Simulation summary

The Mn(Ga)-Va(N) associate in hexagonal GaN (charge +1, spin 2, about Cs symmetry, nucleus: Ga with 4 N at 1.94 to 1.98 Å, 3.25 Å from the atom with the most spin) was studied in DD-PBE0 on HSE06 geometries (remark: the isotropic part lacks core polarization), where its isotropic hf interaction constant a of ⁶⁹Ga equals 20.2 MHz and its axial hyperfine coupling constant b of ⁶⁹Ga (with A∥ = a + 2b) equals 0.94 MHz.